compound	space group	system	method	remark	result
LaPdSn	P-62m	-	r2SCAN+rVV10	-	V/N 23.7 Å^3/atom
NiCu7	Fm-3m	-	r2SCAN	-	λ_ep⟨(ħω)²⟩ 43.7 meV²; r2SCAN logarithmically averaged phonon energy ħω_log, with the spin-orbit coupling correction if any 19.0 meV
SbSe₂ (31-2) surface	No. 12	-	r2SCAN	-	surface formation energy 0.23 J/m2
CaMnO3	Pnma	-	r2SCAN+U	-	phonon mean free path at 50% cumulative lattice thermal conductivity at 300 K (BTE, r2SCAN+U) 40.5 nm; r2SCAN+U BTE 4ph share of heat-carrying phonon scattering at T = 300 K 7.0 %
Ca2AlCrO5	Ima2	-	Boltzmann equation in r2SCAN	-	fractional contribution of intermode tunnelling to κ_ph at T = 300 K from the phonon Boltzmann equation in r2SCAN 12.63 %; average frequency-normalised phonon broadening at 300 K at the r2SCAN level 2.0 %
NaSn4S8	F-43m	-	r2SCAN+rVV10	-	total magnetic moment per atom 0.00 μB per atom
F₂O₆S₂Sn	No. 14	-	the Bethe-Salpeter equation for an X-ray absorption spectrum (on r2SCAN's bands)	at one of F's 2 sites	F K-edge XANES first-peak cross section (BSE) 3.15 Mb
Ge₃Mg₂O₈	No. 186	-	r2SCAN	-	V/N 10.3 Å^3/atom
TiTaSe	P4/nmm	-	PBEsol	-	modulus of rigidity (G) 50 GPa; elastic modulus (E) 122 GPa
Pb4Zr3TiO12	P1	carriers: holes	HSE06 with spin-orbit coupling where it matters, averaged at 300 K	-	avg. m_h* at the HSE06 level 0.81 m₀
Co₃Ga₂Ta (0001) surface	No. 164	-	PBEsol	-	surface formation energy 1.81 J/m2
LiCuO	I4/mmm	temperature: 300, carriers: holes, doping: 19	r2SCAN	-	AMSET hole mobility along the second-best axis at 300 K 13 cm2/V·s; POP share of the total hole scattering rate at 300 K (pure crystal) 98 %; inverse hole lifetime due to polar phonons in the impurity-free crystal at 300 K 36.0 per ps; μ_h (p = 10¹⁹ cm⁻³, 300 K, AMSET) 5 cm2/V·s; hole conductivity σ_p from AMSET (10¹⁹ holes/cm³, 300 K) 8 S/cm; AMSET best-axis power factor S²σ at optimal hole doping at 300 K 3.5 μW/(cm K²)